Simulation summary

YNbO4 [#4], neutral Cu_i defect, calculated in a cell of 24 atoms by PBE -> total magnetization of the cell 1 μB, maximum local spin moment 0.307 μB